titanium trisulfide (Cmcm) by r2SCAN+SOC → SOC-induced valence-band spin splitting 0.00 meV, valence-band spin-splitting coefficient α 0.00 eV Å, conduction-band spin splitting Δ<sub>c</sub> 0.00 meV, spin-splitting coefficient α<sub>CB</sub> 0.00 eV Å
Mn5Ge3 (P63/mcm) by DFT-r2SCAN → minimum Mn–Ge interatomic distance 2.48 angstrom, Mn–Mn nearest-neighbor distance 2.50 angstrom
NbIrZn2 (Pmmn) by DFT-r2SCAN → Nb 4d PDOS at E<sub>F</sub> (states/eV/Nb atom) 0.47, Ir 5d PDOS at E<sub>F</sub> (states/eV/Ir atom) 0.22, Zn 3d PDOS at E<sub>F</sub> (states/eV/Zn atom) 0.008
Ca2Os2O7 (C2) by DFT-r2SCAN → Os 5d orbital occupancy per atom 5.3, osmium 5d band centre (filled states only, valence band top at zero) -4.73 eV, O 2p orbital occupancy per atom 5.0, oxygen 2p band centre (filled states only, valence band top at zero) -4.22 eV
copper manganese iodide CuMn<sub>3</sub>I<sub>8</sub> (C2/m) by r2SCAN+U+rVV10 → calculated band gap 0.0 eV
intermetallic Y<sub>6</sub>CoBi<sub>2</sub> (P-62m) by r2SCAN+rVV10 → zz component of the Co electric-field-gradient tensor in its principal axis system 2.94 ×10²¹ V/m², EFG asymmetry (Co) 0.00, absolute value of the nuclear quadrupole coupling constant of cobalt 29.9 MHz, highest NQR transition frequency for Co 6.40 MHz, zz component of the Bi electric-field-gradient tensor in its principal axis system -6.07 ×10²¹ V/m², EFG asymmetry (Bi) 0.00
GaSi3C3N (Pm) by DFT-r2SCAN → electron DOS effective mass 0.68 m_0, conduction-band effective DOS at 300 K 1.4e+19 per cm³, CB1–CB2 separation 0.63 eV, effective mass of a hole (m*<sub>h</sub>) 0.84 m_0, effective hole mass for density of states calculations 1.1 m_0, N<sub>v</sub> at 300 K 2.8e+19 per cm³
lanthanum magnesium carbide La<sub>6</sub>Mg<sub>23</sub>C (Fm-3m) by DFT-r2SCAN → interband imaginary permittivity ε″ at 3 eV 9.6, interband imaginary permittivity ε″ at 5 eV 2.7
Pt<sub>8</sub>Si<sub>2</sub>B (C2/m) by DFT-r2SCAN → real part of the dielectric constant at a wavelength of 633 nm -6.0, imaginary permittivity ε″ at 633 nm 23
calcium platinum phosphide CaPt<sub>5</sub>P (P4/mmm) by DFT-r2SCAN → total DOS at the Fermi energy calculated with SOC 0.35 per eV per atom, atomisation energy per atom including spin-orbit effects 5.06 eV atom⁻¹
La<sub>2</sub>Te<sub>4</sub>SO<sub>14</sub> (P-1) by DFT-r2SCAN → Pugh's ratio B/G 2.21, speed of longitudinal sound waves 3.59 km/s, shear wave velocity 1.91 km/s, Debye sound velocity v<sub>D</sub> 2.13 km/s, Debye temp. 253 K, κ<sub>min</sub> 0.66 W/(m K)
intermetallic TmPt<sub>2</sub> (Fd-3m) by DFT-r2SCAN → Tm 5d orbital occupancy per atom 2.1, Tm 5d-band center vs. E<sub>F</sub> (occupied states) -3.23 eV, Pt 5d orbital occupancy per atom 8.9, Pt 5d-band center vs. E<sub>F</sub> (occupied states) -3.72 eV
BaCu2Sb3 (I4/mmm) by r2SCAN+rVV10 → Ba 5d PDOS at E<sub>F</sub> (states/eV/Ba atom) 0.12, Cu 3d PDOS at E<sub>F</sub> (states/eV/Cu atom) 0.074, Sb 5s PDOS at E<sub>F</sub> (states/eV/Sb atom) 0.029, Sb 5p PDOS at E<sub>F</sub> (states/eV/Sb atom) 0.32
lithium indium protactinium bromide LiInPaBr<sub>6</sub> (P-31c) by r2SCAN+rVV10 → site-projected magnetic moment of Pa 0.97 μ_B
intermetallic La<sub>6</sub>RhPt<sub>2</sub> (P2<sub>1</sub>/c) by DFT-r2SCAN → zz component of the Rh electric-field-gradient tensor in its principal axis system 4.74 ×10²¹ V/m², EFG asymmetry (Rh) 0.35
tantalum cobalt arsenide Ta<sub>4</sub>CoAs (P4/mcc) by DFT-r2SCAN → E<sub>form</sub> -0.3 eV atom⁻¹